Compound, Symmetry, Functional, Real part of the refractive index, Δn, experiment
NaBO2 (sodium metaborate), "R-3c, rhombohedral", "r2SCAN, of the electrons alone, at long wavelengths", 1.541, 0.109, "refractive index 1.461 (at 589 nm, least principal value)"
TiZr2GeO8, "I-4, tetragonal", "r2SCAN, of the electrons alone, at long wavelengths", 2.248, 0.131, -
KLaSiS4, P21, "r2SCAN, of the electrons alone, at long wavelengths", 2.064, 0.260, -
Mg2TaN3, Immm, "r2SCAN, of the electrons alone, at long wavelengths", 2.909, 0.627, -
TaLa2ON3, "I4mm, tetragonal", "r2SCAN, of the electrons alone, at long wavelengths", 2.887, 0.309, -
BiAcSb2O8, "C2, monoclinic", "r2SCAN, of the electrons alone, at long wavelengths", 2.093, 0.075, -
Ra2SrHf3O9, P63/mmc, "r2SCAN, of the electrons alone, at long wavelengths", 2.031, 0.008, -
CuSCN, P63mc, "r2SCAN, of the electrons alone", 2.142, 0.563, -
Cd2B2O5 (cadmium pyroborate), "P-1, triclinic", "r2SCAN, of the electrons alone, at long wavelengths", 1.800, 0.108, -
CsBiF6 (cesium hexafluorobismuthate), "R-3, rhombohedral", "r2SCAN, of the electrons alone, at long wavelengths", 1.491, 0.013, -
PtPdGe2Se2, "P21, monoclinic", "r2SCAN, of the electrons alone, at long wavelengths", 4.972, 0.118, -
ScLiRb2F6, "Fm-3m, cubic", "r2SCAN, of the electrons alone, at long wavelengths", 1.492, 0.000, -